Calculated properties

HSE06 predicts that trigonal Zn3Zr2TiN6 (P31m, No. 157) (remark: doubtful: it includes the strain energy of another functional's geometry) has an alloy formation enthalpy from the P3m1 parent compounds ZnZrN2 and ZnTiN2 of 9.166 meV atom⁻¹.